With r²SCAN ΔSCF on HSE06 geometries, we obtain for a Si atom (bonded to 4 O at 1.61 to 1.64 Å; 4.2 Å from the defect's centre; 2.5 Å into the amorphous SiO2 from the interface at the Si face (0001) of 4H-SiC) at a regular C-C bond with added F (charge +1; 0.2 Å into the 4H-SiC from the interface at the Si face (0001) of 4H-SiC) in a stack of model 4 of SiO2 on polar 4H-SiC surfaces (remark: atoms' shifts narrowly missed their lab check; one small model of the interface; the passivant doesn't stay bonded at the defect; a bond of the stack has broken; the named bond stays whole, and another breaks; the frozen core made Si's shifts 12% too large in test molecules; includes this model's interface dipole) a ΔBE(Si 2p) vs. the interior average of defect-free 4H-SiC of 3.06 eV.

Calculations on a Ga atom (neighbours O at 1.80, 1.83 and 1.91 Å; H at 1.68 Å; nearest metal Ga at 2.71 Å; 1.68 Å from the defect) at an O vacancy holding one H (charge +1; as H on metal; the missing O was bonded to 3 Ga; nearest metals Ga at 1.6 Å, Ga at 2.2 Å, Ga at 2.7 Å, Zn at 3.2 Å and Ga at 3.5 Å) in amorphous Ga-Zn oxide (Ga:Zn = 2:1) with HSE06 ΔSCF on r²SCAN geometries (remark: not checked against measurements; a learned potential made the glass; without the cell's charged background, about 0.2 eV higher per unit of positive charge) yield a Ga 2p chemical shift in binding energy, referenced to the average of all Ga sites in the defect-free film of 0.38 eV.

With DD-r²SCAN, we obtain for Sb on Si's site in Si2N2O [Cmc21] (net spin 1 μB at charge 0 and 0 μB at charge -1) a (-/0) charge transition level above the VBM of 4.25 eV and a (-/0) charge transition level below the CBM of 3.80 eV.

Calculations on Zr(C2H4)Br3 adsorbed on the ZrAl3(110) surface, D0₂₃ structure, Al-terminated with rev-vdW-DF2 yield a minimum bond length from adsorbed-species zirconium to surface aluminum of 2.87 Å, a nearest-neighbour distance from adsorbate Zr to surface Zr of 3.02 Å, a minimum bond length from adsorbed-species bromine to surface aluminum of 2.57 Å, a minimum bond length from adsorbed-species carbon to surface aluminum of 2.05 Å, a d_max(Zr-Br) within the adsorbate of 2.71 Å and a Zr–C bond length in the adsorbate of 2.53 Å.

With DD-RSH-CAM, we obtain for Sr_B in zinc-blende BAs (remark: unreliable, as a larger cell changes the relaxation energy greatly; this method missed its lab check on levels) a dFC (hole capture, initial charge state -1) of 0.18 eV and a mean phonon energy Eph for capture of a hole by the -1 charge state of 39 meV.

Calculations on the reaction NiCl2* + Al* → AlCl* + NiCl* on Al/Ni-terminated NiAl(110) precovered with 12.8 Al per nm² (in-plane cell area 0.94 nm²) with r²SCAN+rVV10//rev-vdW-DF2 (remark: the same calculation in rev-vdW-DF2 missed its lab check on clean surfaces' barriers; it may split as it lands; the surface itself rearranges; the barrier may be too low, as DFT didn't follow the whole path; a lower minimum lies just before the saddle; DFT didn't follow the whole path; the top lies below the separated reactants or products) yield an Ea relative to separately adsorbed reactants of -0.08 eV.

With r²SCAN+rVV10, we obtain for antipolar orthorhombic Hf0.5Zr0.5O2 (space group Pbca) with an anion-site C fraction of 1.56% and a compensating O-site vacancy fraction of 1.56% (cell and ions relaxed to zero stress, single Hf16Zr16CO62 SQS cell) a Bader charge of Hf (average) of 2.71 e, a Bader charge of Zr (average) of 2.67 e, a Bader charge of O (average) of -1.36 e and a Bader charge of C (average) of -1.92 e.

Calculations on the reaction H2(g) + CH3* → H* + CH4(g) (exchange with a surface group; the molecule's H atom bonds to the surface group's C atom, and the rest of the molecule stays on the surface) at a surface Ga atom on otherwise clean 2×2 reconstruction of the GaAs(111)A face (H on an adjacent As, 1.66 nm² surface cell) with transition-state theory on RPBE//r²SCAN+rVV10 (remark: not checked against measurements) yield a log₁₀ of the rate of crossing the barrier from the gas, per free site, in s⁻¹, at p = 1 Torr and T = 400 °C of -8.9, a log₁₀ of the rate of crossing the barrier from the gas, per free site, in s⁻¹, at p = 1 Torr and T = 550 °C of -6.7 and a log₁₀ of the rate of crossing the barrier from the gas, per free site, in s⁻¹, at p = 1 Torr and T = 700 °C of -5.1.

With r²SCAN on r²SCAN+rVV10 geometries, we obtain for a free-standing (111) film of 6 cation layers cut from polar orthorhombic (Pca21) Hf0.5Zr0.5O2 (polar axis c, Hf and Zr in alternate planes, with 1 × (OH⁻ added on the positive face and H⁺ added on the negative face), doped with 1 Sr for Hf and 1 O vacancy per 45 Å² cell, dopants in the outermost cation layer at the polarization's negative face) (remark: not checked against measurements; includes a lasting rearrangement of the host) a solution energy E_sol referenced to NaCl-type SrO and monoclinic HfO2 of -1.375 eV per Sr.

Calculations on an ordered monolayer of the phosphonic acid C10H6F17O3P (R-PO(OH)2 → RPO3H* + H*, R = 1H,1H,2H,2H-perfluorodecyl, H* on a surface anion) on bare tetragonal SrTiO3(001), TiO2-ended (molecular coverage 3.3 nm⁻², 1 per periodic cell) with r²SCAN+rVV10 on rev-vdW-DF2 geometries (remark: not checked against measurements) yield a per-molecule reaction energy ΔEr (from the uncoated surface and gaseous reactant, ΔEr < 0 favorable) of -4.22 eV.

Calculations on O_i near the o-Hf0.5Zr0.5O2(100)/a-Al2O3 interface (2.4 Å from interface 1 in a-Al2O3, bonded to 4 Al for q = 0 and to 3 Al for q = -2) with TASK (remark: one site in one model; a metastable level in HSE06; not converged with the cell's size; the same calculation in HSE06 missed its lab check) yield a Fermi energy, from the orthorhombic Hf0.5Zr0.5O2 VBM, at which charge states 0 and -1 are equally stable of 1.96 eV and a Fermi energy, from the orthorhombic Hf0.5Zr0.5O2 VBM, at which charge states -1 and -2 are equally stable of 1.55 eV.

With r²SCAN+rVV10, we obtain for the reaction NH3(g) + H* → NH2* + H2(g) (exchange with a surface group; the molecule's H atom bonds to the surface group's H atom, and the rest of the molecule stays on the surface) at a surface In atom on otherwise bare InN(11-20) (A = 1.40 nm² per surface cell) (remark: not checked against measurements; a higher saddle may lie on the way; a lower path may exist; the barrier may be largely the molecule's release from another site; the saddle covers only a later part of the step) an Ea from the adsorbed state of 1.70 eV, a ΔE‡ measured from the infinitely separated reactants of 0.03 eV and an effective energy barrier including the desorption step (largest climb from any state to any later state) of 1.79 eV.

With r²SCAN+rVV10, we obtain for the band of the bend of OH bonded to two Hf (mixed with the symmetric Hf-O stretch of OH bonded to two Hf; the 6th highest in wavenumber of 6 such; one mode per cell) at the reacting site after the step O-H* + TaCl5 → O-TaCl4* + HCl on hydroxylated monoclinic HfO2(-111) with terminal and bridging OH densities of 2.3 and 2.3 nm⁻² respectively (in-plane cell area of 1.3 nm²) (remark: such values missed their lab check in r2SCAN+rVV10; the product may have lower forms; less sure, as it couples to atoms that were held) a vibrational frequency in the harmonic approximation of 560 cm-1.

With optB88-vdW//rev-vdW-DF2, we obtain for the formation of 2 H* from H2* on Rh(211) carrying 2.2 EtCp groups/nm² (in-plane cell area 1.78 nm²) (remark: not checked against measurements; it may split as it lands; the search may have missed a lower arrangement of the layer) a ΔE_rxn (species adsorbed separately) of -0.74 eV.

Calculations on an O atom (bonded to 3 In; 3.76 Å from the defect) at an O vacancy holding one H (charge +1; as H on metal; the missing O was bonded to 3 In; nearest metals In at 2.0 Å, In at 2.3 Å, In at 2.4 Å, In at 3.1 Å and In at 3.2 Å) in amorphous In-Zn oxide (In:Zn = 2:1) with LAK on r²SCAN geometries (remark: such values missed their lab check; a learned potential made the glass; the structure isn't a minimum in HSE06) yield an electric quadrupole coupling constant C_Q of the O-17 nucleus of 5.34 MHz.

Calculations on an N atom (in C8H25HfN4; bonded to H, 2 C and Hf) of reacted Hf(NMe2)4 (turned into C8H26HfN4O (with H2O from the slab, on Ge and O)) on (OH + H)/Ge(100)-(2×1) (one pair per dimer, all OH on one side of the row) (coverage 0.78 × 10¹⁴ cm⁻²) with HSE06 ΔSCF on r²SCAN+rVV10 geometries (remark: its lab check passed, but had no case like this; other products may be lower) yield a BE(N 1s) relative to E_vac of the surface prior to adsorption (single-line experimental calibration) of 404.64 eV.

With HSE06 hybrid DFT, we obtain for a P_Si-Cl_C pair in 4H-SiC [P63mc] (most stable geometry for each charge state) (remark: a charge isn't stable at this strain; not checked against measurements) a strain-induced shift in formation energy under +2% in-plane biaxial strain on (001), q = +1, EF = E_VBM of -393 meV.

Calculations on the recoil ejection of F from the surface of fluorinated α-Al2O3(0001) with 5.1 singly coordinated and 5.1 bridging F per nm² (14.99 eV primary knock-on atom F, 2.33 Å deeper than the outermost atom, 3 F–Al bonds to the slab, directed along the normal toward vacuum, 1.37 nm² cell, 0 K, one simulation) with r²SCAN molecular dynamics yield a potential energy change ΔV at 4.41 fs along the trajectory of 0.92 eV, a potential energy change ΔV at 9.07 fs along the trajectory of 3.12 eV, a potential energy change ΔV at 13.39 fs along the trajectory of 5.34 eV, a potential energy change ΔV at 19.45 fs along the trajectory of 6.29 eV, a potential energy change ΔV at 26.44 fs along the trajectory of 6.74 eV and a potential energy change ΔV at 35.99 fs along the trajectory of 7.97 eV.

With LAK on r²SCAN geometries, we obtain for an In atom (bonded to 6 O at 2.07 to 2.58 Å) in In-Zn-O in the amorphous phase (In:Zn at. ratio 5:1) (pristine structure from quench run 4) (remark: such values missed their lab check, which had only other elements; a learned potential made the glass) a QCC C_Q for In-115 of 159 MHz.

Calculations on an O vacancy with added H and F near the interface of amorphous HfO2 on amorphous SiO2 (0.3 Å into the amorphous HfO2 from interface 1) with HSE06 hybrid DFT (remark: one site in one model; not checked against measurements) yield a fixed-charge (q = +1) binding energy relative to free H and F atoms, positive if bound of 6.95 eV, a fixed-charge (q = 0) binding energy relative to free H and F atoms, positive if bound of 8.01 eV and an Eb(H + F), free-atom reference, positive if bound, EF at EC(amorphous HfO2) of 9.62 eV.

With harmonic transition-state theory on RPBE//rev-vdW-DF2, we obtain for Ir(CH2CHCH2)3* → Ir(CH2CHCH2)2(CH2CCH2)* + H* on Ir(111) precovered with 5.6 NH/nm² (in-plane cell area 1.61 nm²) (remark: the layer has a lower arrangement that the search missed; the search may have missed a lower arrangement of the layer; may be too fast, as any rise to the separated fragments isn't counted; the reactant is unbound in this method, so this means little) a log10(kf/s⁻¹) at 200 °C of -1.1, a log10(kf/s⁻¹) at 300 °C of 1.2 and a log10(kf/s⁻¹) at 400 °C of 2.9.

Calculations on H_i defect in amorphous Sn-Zn oxide, cation ratio Sn:Zn = 1:1 (sample #5 (155 atoms), Fermi level at the CBM, relative to ½H2) with HSE06 hybrid DFT (remark: a learned potential made the glass; not checked against measurements) yield a formation energy E^f[X^q] of the lowest-energy site, q = +1 of -1.14 eV and a ΔEf(q = -1) at the lowest-energy site, with q = -1 limited to the hydride of 0.79 eV.

Calculations on the reaction TiCl4 → TiCl3* + Cl* (dissociative adsorption) on bare anatase TiO2(101) (1.16 nm² cell) with r²SCAN+rVV10 yield a change in zero-point energy from the adsorbed initial state to the transition state of -0.03 eV, a zero-point energy correction to the transition-state energy relative to the separated reactants of 0.01 eV, a ZPE correction to E_ads (before reaction) of 0.03 eV and a ZPE(product) − ZPE(separated reactants) of 0.03 eV.

Calculations on an antipolar o-Hf0.5Zr0.5O2 (201) film (Pbca, freestanding, 8 cation layers thick) (indexed with a = 10.0 Å, b = 5.2 Å, c = 5.1 Å, alternating Hf/Zr layers, coverage of 3 H2O per 75 Å² surface cell on each side) with r²SCAN+rVV10 (remark: not checked against measurements; sensitive to the arrangement of H) yield a mean bond length of oxygen with 3 cation neighbours on the face of higher vacuum level E_vac of 2.10 Å, an average Bader charge of 3-fold cation-coordinated oxygen at the higher-vacuum-level surface of -1.30 e, a mean bond length of OH with 1 nearest-neighbour cation at the face of higher vacuum energy of 1.98 Å, an average OH Bader charge on the termination with the higher vacuum level (species bound to 1 cation) of -0.65 e, a mean bond length of OH with 2 nearest-neighbour cations at the face of higher vacuum energy of 2.19 Å and an average net Bader charge of OH with 2 cation neighbors at the higher-vacuum-level surface of -0.70 e.

With rev-vdW-DF2, we obtain for solid Ga2(C7H16NO2)2(Me)4 (C7H16NO2 has SMILES COCCNCC(C)(C)[O-]) (hypothetical P-1 molecular crystal with 2 formula units in the primitive cell, packing taken from the Al analog) a mean Ga-O bond length of 2.045 Å, a mean Ga-C bond length of 1.989 Å, a mean Ga-N bond length of 2.364 Å, a shortest intermolecular hydrogen–hydrogen contact distance of 2.21 Å, a shortest intermolecular C···H distance of 2.84 Å and a shortest intermolecular O···H distance of 2.65 Å.

Calculations on the reaction H2* → 2 H* on Ru(10-15) precovered with 1.2 cymene per nm² (1.69 nm² cell, cymene: p-cymene) with RPBE//rev-vdW-DF2 (remark: not checked against measurements; an adsorbed state may be short-lived; it may split as it lands) yield a ΔE_rxn (species adsorbed separately) of -1.04 eV.

Calculations on the dissociation of adsorbed SiH2Cl2 into adsorbed SiH2Cl and Cl on the Ni-covered, Si-terminated NiSi2(111) surface (15.6 Ni nm⁻²) (in-plane cell area 1.15 nm²) with RPBE//rev-vdW-DF2 (remark: it binds differently on the clean surface) yield a transition-state destabilisation relative to the clean surface, both energies referenced to the gas (positive = less stable) of -1.48 eV.

With transition-state theory on r²SCAN+rVV10, we obtain for a lone Sn adatom at a square-microfaceted A step on Os(0001) (remark: this method missed its lab check on barriers; only a scale, as the barrier is under 3 kT) a jump rate per path over the step edge to the lower terrace at 25 °C of 8.4e+10 s⁻¹, a jump rate per path over the step edge to the lower terrace at 100 °C of 1.4e+11 s⁻¹, a jump rate per path over the step edge to the lower terrace at 250 °C of 2.5e+11 s⁻¹ and a jump rate per path over the step edge to the lower terrace at 400 °C of 3.4e+11 s⁻¹.

With PBE0-D3(BJ)/SMD//B3LYP-D4, we obtain for the aqueous Al(NH2)2(NH3)-NHAl(NH2)2(NH3) + HCl reaction (Al–N cleavage, AlN cluster model) (1 M pre-complexed etchant, +3 explicit H2O, direct reaction, no adduct formed) (remark: this method missed its lab check; includes the metal's uptake of water; the metal may hold too few waters; forms with a further bridge, which can be much lower, were left out) a relative Gibbs energy of the pre-reactive complex (25 °C, separated reactants as zero) of -303.9 kJ/mol, a Gibbs free energy of the transition state (Al–Cl formation, Al–N cleavage) relative to the separated reactants at 25 °C of -196.7 kJ/mol and a relative Gibbs energy of the post-reaction complex (25 °C, separated reactants as zero) of -259.4 kJ/mol.

Calculations on P6_3mc GaN with a substitutional Y_Ga concentration of 6.1×10²⁰ cm⁻³ (1.39% of Ga sites) (periodically repeated neutral dopants, lattice constants fixed at the undoped r2SCAN values, no SOC) with TASK on r²SCAN geometries (remark: not checked against measurements) yield a conduction electron group velocity as a fraction of the undoped band's at the filling level for one electron per dopant atom, corrected for folding by the dopant superlattice of 1, a conduction-band unfolding weight at the nominal Fermi energy for one electron per impurity of 98 %, a proportion of conduction-band wavefunction weight on Y sites at EF assuming one electron per dopant of 0.4 % and a fraction of the conduction band on the replaced host atom prior to doping, at the filling level for one electron per dopant of 0.5 %.

With HSE06 hybrid DFT, we obtain for an Al vacancy near the interface of Si3N4 on the polar faces of Al0.25Ga0.75N (5.8 Å into the Al0.25Ga0.75N from interface 1, the metal face, (0001), of Al0.25Ga0.75N against Si3N4, at a site bonded to 4 N) (remark: one site in one model; this method missed its lab check) a (0/-1) charge transition level above the VBM of Al0.25Ga0.75N of 1.50 eV, an EC − Et (0/-1, Al0.25Ga0.75N) of 2.22 eV, an Et − Ev (0/-1), a-Si3N4 of 0.67 eV, a (0/-1) charge transition level below the CBM of amorphous Si3N4 of 3.77 eV, a (-1/-2) charge transition level above the VBM of Al0.25Ga0.75N of 1.88 eV and an EC − Et (-1/-2, Al0.25Ga0.75N) of 1.84 eV.

Calculations on surface reaction Mo(CO)6* → Mo(CO)5* + CO* over Si-terminated tetragonal MoSi2(112) pre-covered by 4.8 H atoms per square nanometre (in-plane cell area 1.65 nm²) with harmonic transition-state theory on optB88-vdW//rev-vdW-DF2 (remark: the same calculation in rev-vdW-DF2 missed its lab check on clean surfaces' barriers; any barrier to entering the layer is left out; may be too fast, as any rise to the separated fragments isn't counted) yield a log10 of the unblocked reaction probability per gas-surface encounter at 300 °C (no blocking by the layer) of -6.7.